DFT results

With DFT-r2SCAN, we obtain for O in the Σ5 (001) twist grain boundary of BCC Mo (one solute atom per 0.99 nm²) (remark: not checked against measurements) a segregation energy to the free surface from an interstitial site in bulk molybdenum, solute left where cleavage leaves it (negative if bound) of -3.72 eV. Calculations on an N atom (bonded to 2 C and Si, and to Ir of the surface) of intact adsorbed SiMe3(NMe2) on bare Ir(111) (coverage 0.98 per nm²) with r2SCAN+rVV10 yield a d_min(N–C) of 1.48 Å, a largest bond length d(N–C) of 1.49 Å, a bonded N–Si distance of 1.85 Å, a N–Ir bond length to the surface of 2.31 Å and a Δz above the uppermost heavy atom of the adsorbate-free surface of 2.5 Å.